Calculated properties

| Crystal | Case | Method | Remark | Gibbs energy barrier at 25 °C (largest rise from the reactants or any minimum reached first) [kJ/mol] |
|---|---|---|---|---|
| the aqueous oxidation of the Si-Sn bond of SiH3-SnH3 (a cluster model of SiGeSn) by H2O2 | 3 further explicit waters, etchant at 1 mol/L, an alternative to the lowest path found, multistep oxidation | ωB97M-V/C-PCM//B3LYP-D4 | this method missed its lab check | 130.7 |